When an Y atom occupying a Si lattice site in quartz (silica) in P3<sub>2</sub>21, trigonal (charge +1, spin 1, about C1 symmetry, nucleus: Y with 7 O at 1.99 to 2.74 Å, part of the defect, 3.24 Å from the atom with the most spin) is calculated with HSE (remark: a lower, rearranged state exists; the isotropic part lacks core polarization), the A<sub>iso</sub>(⁸⁹Y) is 3.13 MHz and the axial component b of the ⁸⁹Y hyperfine tensor (where A∥ = a + 2b) is -0.08 MHz.
When a N atom occupying an O lattice site in C-type yttrium oxide (charge +2, spin 1/2, about C1 symmetry, nucleus: Y with 6 O at 2.16 to 2.56 Å, 3.43 Å from the atom with the most spin, mean of 2 alike) is calculated with HSE (remark: the isotropic part lacks core polarization), the A<sub>iso</sub>(⁸⁹Y) is -4.47 MHz and the axial component b of the ⁸⁹Y hyperfine tensor (where A∥ = a + 2b) is -0.76 MHz.
When an Y atom occupying a Si lattice site in 4H-silicon carbide (4H polytype, charge 0, spin 1/2, on the quasi-cubic site of Si, about Cs symmetry, nucleus: Y with 5 C at 2.20 to 2.91 Å, part of the defect, 2.23 Å from the atom with the most spin) is calculated with DD-PBE0 on HSE06 geometries (remark: the isotropic part lacks core polarization), the A<sub>iso</sub>(⁸⁹Y) is 0.53 MHz and the axial component b of the ⁸⁹Y hyperfine tensor (where A∥ = a + 2b) is -12.9 MHz.
When Y on Ti's site in anatase TiO2 in I41/amd (charge +1, spin 1, about D2d symmetry, nucleus: Y with 6 O at 2.14 to 2.33 Å, part of the defect, 2.33 Å from the atom with the most spin) is calculated with HSE (remark: a lower, rearranged state exists; the isotropic part lacks core polarization), the A<sub>iso</sub>(⁸⁹Y) is 5.09 MHz and the axial component b of the ⁸⁹Y hyperfine tensor (where A∥ = a + 2b) is 0.34 MHz.
When an Y atom occupying a Si lattice site in beta-silicon nitride (charge 0, spin 1/2, about Cs symmetry, nucleus: Y with 5 N at 2.08 to 2.84 Å, part of the defect, 2.17 Å from the atom with the most spin) is calculated with r2SCAN on HSE06 geometries (remark: the isotropic part lacks core polarization), the A<sub>iso</sub>(⁸⁹Y) is 6.32 MHz and the axial component b of the ⁸⁹Y hyperfine tensor (where A∥ = a + 2b) is -2.23 MHz.